DFT results

compound & space group & system & functional & result & experimental value \\
\hline
ferroelectric LiNbO3 & R3c & -3% uniaxial strain along [1-100] & r²SCAN & lowest optical phonon at the zone centre (negative if imaginary) 160.8 cm⁻¹; mean electronic relative permittivity 4.907; long-wavelength refractive index (mean over directions) 2.215 & unstrained LiNbO3 (R3c): electronic permittivity = 4.5 (single crystal, at 1060 nm, square of refractive index at 1.06 um), refractive index = 2.2 (at 1060 nm, 298 K) \\
LuAl3O6 & R3 & on the lattice of GaAl3O6 & MACE-MPA-0 (machine-learned potential) & lowest optical phonon at the zone centre (negative if imaginary) 165.1 cm⁻¹ & - \\
LuAg2MnO4 & C2/m & - & SevenNet-0 (machine-learned potential) & lowest optical phonon at the zone centre (negative if imaginary) -192.2 cm⁻¹ & - \\
Ru$_3$Co$_2$Ni & P$\bar{3}$m1, trigonal & - & PET-OMat-S (machine-learned potential) & lowest optical phonon at the zone centre (negative if imaginary) 92.95 cm⁻¹ & - \\